Simulation summary

- orthorhombic titanium disilicide (Cmcm), migration of the boron interstitial, via a kick-out step in which B replaces a lattice Si atom: r²SCAN (remark: not checked against measurements; one hop wasn't confirmed by a DFT saddle, so a barrier may be higher; reaching this path from the most stable site may cost more) migration barrier for 3D diffusion without ZPE correction 1.70 eV, E_m (3D diffusion, with ZPE) 1.64 eV
- trigonal ditantalum carbide (P-3m1), migration of the boron interstitial: r²SCAN (remark: not checked against measurements; a lower path may have been missed) migration barrier for 3D diffusion without ZPE correction 3.79 eV, E_m (3D diffusion, with ZPE) 3.78 eV
- hexagonal Ti2AlC (P6_3/mmc), migration of the fluorine interstitial: PBEsol on rescaled r²SCAN geometries (remark: not checked against measurements) migration barrier for 3D diffusion without ZPE correction 5.07 eV, energy barrier to diffusion in 3D with zero-point vibrational energy from r2SCAN 5.08 eV
- hexagonal pentatitanium trisilicide (P6_3/mcm), migration of the boron interstitial: RPBE on rescaled r²SCAN geometries (remark: not checked against measurements) migration barrier for 3D diffusion without ZPE correction 3.07 eV, energy barrier to diffusion in 3D with zero-point vibrational energy from r2SCAN 3.04 eV
- orthorhombic molybdenum mononitride (Pnma), migration of the phosphorus interstitial, in its equilibrium configuration P kicks out a host N atom and occupies its site: RPBE on rescaled r²SCAN geometries (remark: not checked against measurements; the small cell strains the interstitial, raising its energy; the small cell strains the saddle, raising its energy; a lower path may have been missed; reaching this path from the most stable site may cost more) migration barrier for 3D diffusion without ZPE correction 3.79 eV, energy barrier to diffusion in 3D with zero-point vibrational energy from r2SCAN 3.78 eV
- cubic OsAl (Pm-3m), migration of the bromine interstitial: r²SCAN+rVV10 on rescaled r²SCAN geometries (remark: not checked against measurements; the small cell strains the interstitial, raising its energy; the small cell strains the saddle, raising its energy) migration barrier for 3D diffusion without ZPE correction 1.04 eV, energy barrier to diffusion in 3D with zero-point vibrational energy from r2SCAN 1.03 eV
- hexagonal Ti2AlN (P6_3/mmc), migration of the fluorine interstitial: r²SCAN (remark: not checked against measurements) migration barrier for 3D diffusion without ZPE correction 5.28 eV, E_m (3D diffusion, with ZPE) 5.29 eV
- cubic gold (Fm-3m), migration of the fluorine interstitial: r²SCAN+rVV10 on rescaled r²SCAN geometries (remark: not checked against measurements) migration barrier for 3D diffusion without ZPE correction 0.36 eV, energy barrier to diffusion in 3D with zero-point vibrational energy from r2SCAN 0.35 eV
- cubic trinickel silicide (Pm-3m), migration of the chlorine interstitial: r²SCAN+rVV10 on rescaled r²SCAN geometries (remark: not checked against measurements; the small cell strains the interstitial, raising its energy; the small cell strains the saddle, raising its energy; reaching this path from the most stable site may cost more) migration barrier for 3D diffusion without ZPE correction 0.14 eV, energy barrier to diffusion in 3D with zero-point vibrational energy from r2SCAN 0.12 eV
- hexagonal molybdenum monophosphide (P-6m2), migration of the fluorine interstitial: r²SCAN+rVV10 on rescaled r²SCAN geometries (remark: not checked against measurements) migration barrier for 3D diffusion without ZPE correction 2.66 eV, energy barrier to diffusion in 3D with zero-point vibrational energy from r2SCAN 2.63 eV